DFT results

rhombohedral MgPbSSe in R3m, no. 160
functional: SevenNet-0 (machine-learned potential)
formation enthalpy: -0.9 eV/atom

orthorhombic CoNiSi2 in Pmn21, no. 31
functional: PBEsol
cell volume per atom: 12 Å^3/atom

chloromagnesite (MgCl2), 2D sheet, 3 layers thick
functional: PBE+D3(BJ)
CBM depth below vacuum: 2.3 eV

monoclinic AsPNb2O8 in Pc, no. 7
functional: PBEsol
direction-averaged hole mass mh (harmonic mean): 2.713 m0
mixing enthalpy with respect to Pna21 AsNbO4 and Pna21 PNbO4: -6.327 meV atom⁻¹

TaNbTe8 in P422
functional: PET-OMat-S (machine-learned potential)
B0: 28 GPa

orthorhombic PtGa4 (110) surface in Ccce, no. 68, 5.0 Å slab
functional: PBEsol
work function Φ: 4.4 eV

InBNSb in P3m1
functional: PBEsol
remark: without LO-TO splitting
highest-frequency Γ mode without LO–TO splitting: 852 cm⁻¹

monoclinic Sb2SeSTe in Pm, no. 6
functional: LDA
calculated energy gap: 0.3 eV